Cr in the symmetric tilt Σ3(112)/[11̄0] GB of fcc Rh, solute on the roomiest Rh site, 0.71 nm² of boundary per solute atom by r²SCAN (remark: this method missed its lab check) -> energy change on moving the solute from a substitutional site in bulk Rh to the segregation site 0.17 eV